Calculated properties

We ran HSE06 with spin–orbit coupling on BaMoON2 (C222_1) and found that its undoped Seebeck coefficient with scattering by density of states (900 K) is -938 μV/K.
We ran r2SCAN with spin–orbit coupling on Rh3Bi2S2 (C2/m) (remark: The undoped crystal's own electrons and holes change the coefficient by 10 μV/K or more up to 10²¹ per cm³ at 300 K, up to 10²¹ at 600 K and up to 10²¹ at 900 K, and the second set's often at heavier doping and lower temperature too. Those values, of which some even have their sign reversed, hang on the overlap, and on giving electrons and holes the same relaxation time. r2SCAN can close a real gap) and found that its undoped Seebeck coefficient with scattering by density of states (300 K) is -4 μV/K, its undoped Seebeck coefficient with scattering by density of states (600 K) is -14 μV/K and its undoped Seebeck coefficient with scattering by density of states (900 K) is -18 μV/K.
When TaNiB2 (Pnma) is calculated with HSE06 with spin–orbit coupling, the undoped Seebeck coefficient with scattering by density of states (300 K) is -7 μV/K, the undoped Seebeck coefficient with scattering by density of states (600 K) is -13 μV/K and the undoped Seebeck coefficient with scattering by density of states (900 K) is -12 μV/K.
When AlB2-type hafnium diboride is calculated with r2SCAN with spin–orbit coupling (remark: The undoped crystal's own electrons and holes change the coefficient by 10 μV/K or more up to 10²¹ per cm³ at 300 K, up to 10²¹ at 600 K and up to 10²¹ at 900 K, and the second set's often at heavier doping and lower temperature too. Those values, of which some even have their sign reversed, hang on the overlap, and on giving electrons and holes the same relaxation time. r2SCAN can close a real gap. HSE06 gives these bands no gap), the undoped Seebeck coefficient with scattering by density of states (300 K) is -3 μV/K, the undoped Seebeck coefficient with scattering by density of states (600 K) is -4 μV/K and the undoped Seebeck coefficient with scattering by density of states (900 K) is -6 μV/K.
When Hf2TiS6 (C2/m) is calculated with r2SCAN with spin–orbit coupling (remark: The undoped crystal's own electrons and holes change the coefficient by 10 μV/K or more up to 10¹⁸ per cm³ at 600 K and up to 10¹⁹ at 900 K, and the second set's often at heavier doping and lower temperature too. Those values hang on the gap, and on giving electrons and holes the same relaxation time. r2SCAN usually makes a gap too narrow. HSE06 gives these bands a gap of 1.28 eV), the undoped Seebeck coefficient with scattering by density of states (600 K) is 255 μV/K and the undoped Seebeck coefficient with scattering by density of states (900 K) is 231 μV/K.
We ran HSE06 with spin–orbit coupling on HfZr2N4 (Cmcm) and found that its undoped Seebeck coefficient with scattering by density of states (600 K) is -381 μV/K and its undoped Seebeck coefficient with scattering by density of states (900 K) is -290 μV/K.
We ran r2SCAN with spin–orbit coupling on BiAs3S6 (P2_1/m) (remark: The undoped crystal's own electrons and holes change the coefficient by 10 μV/K or more up to 10¹⁹ per cm³ at 900 K, and the second set's often at heavier doping and lower temperature too. Those values hang on the gap, and on giving electrons and holes the same relaxation time. r2SCAN usually makes a gap too narrow. HSE06 gives these bands a gap of 1.26 eV) and found that its undoped Seebeck coefficient with scattering by density of states (600 K) is -570 μV/K and its undoped Seebeck coefficient with scattering by density of states (900 K) is -407 μV/K.
When Ba2HfTe2S2 (I4/mmm) is calculated with r2SCAN with spin–orbit coupling (remark: The undoped crystal's own electrons and holes change the coefficient by 10 μV/K or more up to 10¹⁸ per cm³ at 300 K, up to 10¹⁹ at 600 K and up to 10²⁰ at 900 K, and the second set's often at heavier doping and lower temperature too. Those values, of which some even have their sign reversed, hang on the gap, and on giving electrons and holes the same relaxation time. r2SCAN usually makes a gap too narrow. HSE06 gives these bands a gap of 0.56 eV), the undoped Seebeck coefficient with scattering by density of states (300 K) is 139 μV/K, the undoped Seebeck coefficient with scattering by density of states (600 K) is -60 μV/K and the undoped Seebeck coefficient with scattering by density of states (900 K) is -124 μV/K.
We ran HSE06 with spin–orbit coupling on CuHg2AlS4 (I-4) and found that its undoped Seebeck coefficient with scattering by density of states (900 K) is -712 μV/K.
We ran r2SCAN with spin–orbit coupling on alpha-Na2PtO3 and found that its undoped Seebeck coefficient with scattering by density of states (900 K) is -726 μV/K.
We ran HSE06 with spin–orbit coupling on Ba2CaGa2P4 (C2/m) and found that its undoped Seebeck coefficient with scattering by density of states (600 K) is -689 μV/K and its undoped Seebeck coefficient with scattering by density of states (900 K) is -472 μV/K.
When Ba2BiInS5 (Cmc2_1) is calculated with r2SCAN with spin–orbit coupling, the undoped Seebeck coefficient with scattering by density of states (900 K) is -341 μV/K.